- clean TiN(100), tricarbonyl(trimethylenemethane)ruthenium adsorbed on a full inhibitor layer of isopropanol (bound by iPrOH → C3H7O* + ½ H2; 5.0 per nm²), slab cell with a surface area of 1.78 nm²: rev-vdW-DF2//r²SCAN+rVV10 (remark: not checked against measurements; its electronic state is in doubt) adsorption energy for molecular (undissociated) adsorption, negative if favorable -0.38 eV
- β-Si₃N₄(0001) terminated with 6.0 Cl/nm² and 6.0 NH/nm², reaction N-H* + HfCp(NMe2)3 → N-Hf(C5H5)(NMe2)2* + HNMe2 (HfCp(NMe2)3 = (cyclopentadienyl)tris(dimethylamido)hafnium), cell footprint 1.50 nm², gas pressure set to 10 Pa: transition-state theory on rev-vdW-DF2//r²SCAN+rVV10 (remark: this method missed its lab check on sticking probabilities; a higher saddle may lie on the way; an unconfirmed saddle; an upper limit; the final products' energy is unknown; the product isn't quite the equation's; with estimated vibrations) log10(net TOF / s⁻¹) at 150 °C, without competing reactions -40.9, log10(net TOF / s⁻¹) at 250 °C, without competing reactions -34.3, log10(net TOF / s⁻¹) at 350 °C, without competing reactions -29.8, log10(net TOF / s⁻¹) at 450 °C, without competing reactions -26.5